Simulation summary

With r²SCAN+U, we obtain for Ca2Mn2O5 (Cm) a μ_0M_s of 0.84 T and a spin polarisation P(EF) of 100 %.
With r2SCAN, we obtain for Ce2Co4GeP3 (P-4m2) a μ_0M_s of 0.077 T and a spin polarisation P(EF) of 9 %.
Calculations on Hf2Ni5Ir (Pbam) with r2SCAN yield a μ_0M_s of 0.022 T and a spin polarisation P(EF) of -16 %.
With r2SCAN, we obtain for Ca4YbO(BO3)3 (Cm) a μ_0M_s of 0.053 T.